Simulation summary

r2SCAN+U run on BaMn(PO4)ClF (space group P2_1/c) finished: calculated energy gap = 1.1 eV
DFT-HSE06 run on C6H12Cl6N8O2P6 (space group P-1) finished: calculated energy gap = 5.5 eV
DFT-HSE06 run on CsPbScCl6 (space group P312) finished: calculated energy gap = 5.0 eV
DFT-HSE06 run on Dy2GeAt2 (space group R-3m) (remark: 4f levels left out) finished: calculated energy gap = 0.5 eV
DFT-r2SCAN run on V2O3(SO4)2 (space group P2_1/c) finished: calculated energy gap = 2.5 eV
DFT-HSE06 run on NaBa2PuO6 (space group Fm-3m) finished: calculated energy gap = 3.5 eV
DFT-HSE06 run on PaTiBr6 (space group C2/m) finished: calculated energy gap = 2.2 eV
DFT-HSE06 run on Fe7Sb10O18Cl8 (space group P-1) finished: calculated energy gap = 2.4 eV
DFT-HSE06 run on Sr4Cu2O7 (space group P2_1/c) finished: calculated energy gap = 2.2 eV
DFT-HSE06 run on Sr5Cd2Sb5F (space group Cmcm) finished: calculated energy gap = 0.0 eV
DFT-HSE06 run on SrCu2OSe (space group Cmcm) finished: calculated energy gap = 0.6 eV
DFT-HSE06 run on BaBi2US6 (space group R-3) finished: calculated energy gap = 2.4 eV
DFT-r2SCAN run on Sc6Ir5Ag (space group Immm) finished: calculated energy gap = 0.0 eV
r2SCAN+rVV10 run on AuSiTe (space group C2/m) finished: calculated energy gap = 0.0 eV
DFT-HSE06 run on SrNiPdSb2 (space group P4/nmm) finished: calculated energy gap = 0.0 eV
DFT-HSE06 run on GaBr (gallium monobromide) (space group C2/m) finished: calculated energy gap = 1.2 eV
DFT-HSE06 run on NiPt2 (space group Immm) finished: calculated energy gap = 0.0 eV
DFT-r2SCAN run on Sr2RhIrN2 (space group Pmmm) finished: calculated energy gap = 0.0 eV
DFT-HSE06 run on Sr3LaMn4O12 (space group P-42m) finished: calculated energy gap = 0.0 eV
DFT-HSE06 run on C11H18O3 (space group P21) finished: calculated energy gap = 5.7 eV
DFT-HSE06 run on C6H4O2N2 (space group P-1) finished: calculated energy gap = 2.7 eV
DFT-HSE06 run on SrPt2Sb2 (space group P4/nmm) finished: calculated energy gap = 0.0 eV; vs expt.: SrPt2Sb2 (phase not stated): band gap = 0 eV (a metal, no gap)
r2SCAN+rVV10 run on C14H14N2O5 (space group P-1) finished: calculated energy gap = 2.5 eV
DFT-r2SCAN run on KTl2Sc3F12 (space group R-3m) finished: calculated energy gap = 5.7 eV
GW (G₀W₀@r2SCAN) run on AgNbO3 (silver metaniobate) (space group Pm-3m) finished: calculated energy gap = 2.7 eV; vs expt.: AgNbO3 (perovskite): band gap = 2.8 eV
DFT-HSE06 run on TlP3O9 (space group Cc) finished: calculated energy gap = 4.8 eV
DFT-HSE06 run on Sr2InSbP (space group P21/m) finished: calculated energy gap = 0.0 eV
DFT-r2SCAN run on YMg4Cu (space group Cmmm) finished: calculated energy gap = 0.0 eV
DFT-HSE06 run on BaFe(BO3)2 (space group P-1) finished: calculated energy gap = 1.3 eV
DFT-r2SCAN run on Zr2InGa2 (space group P4/mbm) finished: calculated energy gap = 0.0 eV
DFT-HSE06 run on Sr2MnCrN4 (space group Pmmn) finished: calculated energy gap = 1.5 eV
DFT-HSE06 run on LiAcZr2N4 (space group Cmcm) finished: calculated energy gap = 0.9 eV